DFT results

- MnFe3Ga(001) (space group P2_1/m): r2SCAN surface energy σ 1.97 J m-2
- Ac4SbS3 (space group I4/mmm): r2SCAN shear modulus 35 GPa, Young's modulus E 89 GPa
- Ta5Nb3O12 (space group R-3): HSE06 net magnetic moment μ 0.00 Bohr magnetons per atom
- SrCaTaN3 (space group Cc): r²SCANh net magnetic moment μ 0.00 Bohr magnetons per atom
- Pd6Zn7 (space group Immm): r2SCAN formation energy from the elements -0.55 eV per atom
- Co2Pt (space group Cmcm): r2SCAN highest magnetic moment on any atom 2.08 μB, spontaneous magnetization 1.31 T, magnitude of the spin polarisation P at the Fermi energy 59 %, energy advantage of parallel spin alignment over the best alternative arrangement 89 meV per magnetic atom
- beta-Mg3As2: HSE06 with spin-orbit coupling where it matters, averaged at 300 K HSE06 mean hole effective mass mh* 0.30 m_0
- V2CrSi (space group Ama2): r2SCAN mean atomic volume 12.2 Å³ per atom